First-principles data

We ran r²SCAN on CsGdPt6B2 in P6/mmm and found that its net magnetic moment is 0.0 μB/atom.
When γ-lithium beryllium silicate is calculated with r²SCAN, the net magnetic moment is 0.0 μB/atom.
We ran r2SCAN+U on Sr2GdMoO6 in P2_1/c and found that its net magnetic moment is 0.0 μB/atom.
We ran r2SCAN+rVV10 on MnSeO4 in Cmcm and found that its net magnetic moment is 0.0 μB/atom.
When Y4NiMn3O12 in P-1 is calculated with r2SCAN+rVV10, the net magnetic moment is 0.7 μB/atom.
We ran r2SCAN+U+rVV10 on Fe2O2(OH)Cl in Pmn21 and found that its net magnetic moment is 0.0 μB/atom.
When Ba3Dy2O6 in R-3c is calculated with HSE (remark: 4f moments left out), the net magnetic moment is 0.0 μB/atom.
We ran r²SCAN on Gd4B3C4 in P2/m and found that its net magnetic moment is 2.6 μB/atom.
When VMnRhGa in I-4m2 is calculated with r²SCAN, the net magnetic moment is 0.4 μB/atom.
When CdCr2O5 in P-1 is calculated with GGA-PBE, the net magnetic moment is 0.5 μB/atom.
We ran r²SCAN on Gd2Si2Te in R-3m and found that its net magnetic moment is 0.0 μB/atom.
We ran r²SCAN on CoMoO(PO4) in C2/c and found that its net magnetic moment is 0.0 μB/atom.
We ran GGA-PBE on VMnBe4 in F-43m and found that its net magnetic moment is 0.0 μB/atom.
We ran r2SCANh on BC8N in Imm2 and found that its net magnetic moment is 0.0 μB/atom.
We ran r2SCAN+U on MgTiMo2O6 in Imm2 and found that its net magnetic moment is 0.0 μB/atom.
We ran HSE on CoPtF6 in R-3 and found that its net magnetic moment is 0.4 μB/atom.